Calculated properties

r²SCAN gives Dy2 O1 Se2 (Pnma) a ΔEf of -2.82 eV per atom. r²SCAN predicts that N2 O1 Sr1 U1 (Imma) has an electronic dielectric constant of 8.56, a frequency of the lowest-lying optical mode of -271 cm⁻¹ and a highest zone-centre phonon wavenumber with the longitudinal-optical (LO) correction of 818 cm⁻¹. r²SCAN predicts that O6 Te1 W1 (R3̄) has a CBM effective mass of 0.63 m_0. r²SCAN predicts that O6 Sc1 Ta1 Ti1 (P4₂nm) has a volume per atom of 11.3 A^3/atom. r²SCAN+rVV10 predicts that As1 Cd1 Na1 (P4/nmm) has a ΔEf of -0.47 eV per atom. r²SCAN predicts that double perovskite Ba₂ZnMoO₆ has a shear modulus G of 63 GPa and an E of 164 GPa. r²SCAN, of the electrons alone, at long wavelengths gives Cl1 Lu1 O1 (P4/nmm) a Δn of 0.065 and an index of refraction (n) of 2.031. r²SCAN, for the best-conducting or the mean polarisation gives Al1 Au1 Ga1 (F4̄3m) a lowest plasmon energy (best-conducting or mean polarization) of 15.05 eV. r²SCAN, from the optical spectrum predicts that Ni2CdIn8 (Cmmm) has a Drude plasma energy ħω_p of 3.65 eV. r²SCAN+rVV10 predicts that Br1 H1 O1 (P2₁2₁2₁) has a magnetic moment of 0.00 μB per atom. r²SCAN gives Li2PdCu2 (R-3m) a 300 K resistivity of 8-nm-wide square nanowires calculated with the r²SCAN functional of 7.5 μΩ cm. r²SCAN gives Bi1 Mg1 Pd1 (F4̄3m) a density of 8.36 g/cm3, a decomposition energy ΔEd (compound minus competing phases) of -23 meV per atom, a cohesion energy of 3.20 eV per atom and a total DOS at the Fermi energy of 0.37 per eV per atom.